{"formula": "GaAgMgBa", "sg": "#160", "xc": "DFT-r2SCAN", "energy of formation [eV/atom]": -0.30}
{"formula": "Cu2BeSiTe4", "sg": "#121", "xc": "AM05", "energy of formation [eV/atom]": -0.10}
{"formula": "In2TlNaCl4", "sg": "#10", "xc": "DFT-HSE06", "remark": "doubtful: it includes the strain energy of another functional's geometry", "energy of formation [eV/atom]": -1.11}
{"formula": "Ta2Ru4CoNi", "sg": "P4/mmm", "xc": "TM", "remark": "doubtful: it includes the strain energy of another functional's geometry", "energy of formation [eV/atom]": -0.22}
{"formula": "Ir3Se2Te4", "sg": "#12", "xc": "DFT-PBEsol", "energy of formation [eV/atom]": -0.32}
{"formula": "Sn3Nb2S3Se7", "sg": "#156", "xc": "MS-B86bl", "remark": "doubtful: it includes the strain energy of another functional's geometry", "energy of formation [eV/atom]": -0.44}
{"formula": "BiSbTe2O7", "sg": "#15", "xc": "MACE-MPA-0 (machine-learned potential)", "energy of formation [eV/atom]": -1.30}
{"formula": "Al2Pb2O5", "sg": "#71", "xc": "SevenNet-l3i5 (machine-learned potential)", "energy of formation [eV/atom]": -1.82}
{"formula": "ordered Hg0.5Zn0.5Te", "sg": "#156", "xc": "PET-OMat-S (machine-learned potential)", "energy of formation [eV/atom]": -0.29}
{"formula": "Al2Ca2O5", "sg": "#71", "xc": "MACE-MPA-0 (machine-learned potential)", "energy of formation [eV/atom]": -2.89, "expt.": "Al2Ca2O5 (phase not stated): formation enthalpy -707 kcal/mol (298 K)"}
{"formula": "ordered PbMgS0.5Se1.5", "sg": "#99", "xc": "DFT-PBEsol", "energy of formation [eV/atom]": -0.85}
{"formula": "SnHfS3Te", "sg": "#156", "xc": "DFT (LDA)", "remark": "doubtful: it includes the strain energy of another functional's geometry", "energy of formation [eV/atom]": -0.93}
{"formula": "NbZnGa", "sg": "P63/mmc", "xc": "RPA@r²SCAN", "energy of formation [eV/atom]": -0.17}
{"formula": "In2La2Ge2O", "sg": "#139", "xc": "DFT-HSE06", "energy of formation [eV/atom]": -0.87}
{"formula": "Bi4SSe5", "sg": "C2/m", "xc": "DFT-r2SCAN", "energy of formation [eV/atom]": -0.35}
{"formula": "Au2InSn", "sg": "R-3m", "xc": "DFT-PBEsol", "energy of formation [eV/atom]": -0.14}
{"formula": "GaYH6", "sg": "#225", "xc": "DFT-r2SCAN", "energy of formation [eV/atom]": -0.01}
{"formula": "ordered CdSnP0.5Sb1.5", "sg": "#5", "xc": "DFT-PBEsol", "energy of formation [eV/atom]": 0.00}
{"formula": "BaCa2Al", "sg": "Cmcm", "xc": "MACE-MPA-0 (machine-learned potential)", "remark": "doubtful: it relaxed to a cell whose proportions differ from the given one's by over 8%", "energy of formation [eV/atom]": -0.10}
{"formula": "Ni3Fe2Mn2", "sg": "#160", "xc": "DFT-PBEsol", "energy of formation [eV/atom]": 0.03}
{"formula": "PbInTlCaBr6", "sg": "#146", "xc": "DFT-HSE06", "energy of formation [eV/atom]": -1.34}
{"formula": "In3Au3Ni3Pd", "sg": "#156", "xc": "DFT-PBEsol", "energy of formation [eV/atom]": -0.14}
{"formula": "HfSrSb", "sg": "#139", "xc": "DFT (LDA)", "remark": "doubtful: it includes the strain energy of another functional's geometry", "energy of formation [eV/atom]": -0.65}
{"formula": "AuAg3O6", "sg": "#1", "xc": "PBEsol+D3(BJ)", "remark": "doubtful: it includes the strain energy of another functional's geometry", "energy of formation [eV/atom]": -0.07}
{"formula": "YLaO3", "sg": "#74", "xc": "WC", "remark": "doubtful: it includes the strain energy of another functional's geometry", "energy of formation [eV/atom]": -3.61}
{"formula": "MgScAu", "sg": "P-62m", "xc": "DFT (LDA)", "remark": "doubtful: it includes the strain energy of another functional's geometry", "energy of formation [eV/atom]": -0.65}
{"formula": "Ti2MoGa2", "sg": "P4/mbm", "xc": "SCAN", "remark": "doubtful: it includes the strain energy of another functional's geometry", "energy of formation [eV/atom]": -0.45}
{"formula": "Al3In4As4P3", "sg": "#160", "xc": "PET-OMAD-S (machine-learned potential)", "energy of formation [eV/atom]": -0.29}
{"formula": "GeBi2Sb2Se7", "sg": "#164", "xc": "DFT-r2SCAN", "remark": "doubtful: it includes the strain energy of another functional's geometry", "energy of formation [eV/atom]": -0.31}
{"formula": "ordered In0.5Ga0.5Bi", "sg": "#25", "xc": "PET-OMat-S (machine-learned potential)", "remark": "doubtful: it relaxed to a cell whose proportions differ from the given one's by over 8%", "energy of formation [eV/atom]": 0.07}
{"formula": "Pd4CrTi", "sg": "#12", "xc": "MACE-MPA-0 (machine-learned potential)", "remark": "not the ground state", "energy of formation [eV/atom]": -0.35}
{"formula": "BiInSe2", "sg": "#160", "case": "R3m order with 55% unlike pairs", "xc": "DFT-PBEsol", "energy of formation [eV/atom]": -0.32}